Simulation summary

Gd3Mg3AuTl2 (P-62m) by r2SCAN → electrons per atom (filled shells, Tl 6s) 1.4, band centre from the Fermi level (filled shells, Tl 6s) -6.96 eV, electrons per atom (filled shells, Tl 6p) 2.9, band centre from the Fermi level (filled shells, Tl 6p) -1.53 eV
Ag₂AlLi₂ (C2/m) by r2SCAN → width of hyperbolic range 0.00 eV, mean interband ε2 from 800 to 2500 nm 11